First-principles data

crystal, space group, theory, result
K2Os3WO12 (potassium osmium tungsten oxide), "Cm, monoclinic", DFT-r2SCAN, cohesive energy per atom with spin-orbit coupling (SOC) 5.30 eV per atom
Y2MgHfO6 (yttrium magnesium hafnium oxide), "P2_1/c, monoclinic", DFT-HSE06, calculated VBM–CBM gap 6.41 eV